DFT results

At the r2SCAN with spin–orbit coupling level, tetragonal Zn2TeS in P-4m2, tetragonal shows a valence spin splitting of 0.00 meV and a conduction spin splitting of 0.00 meV.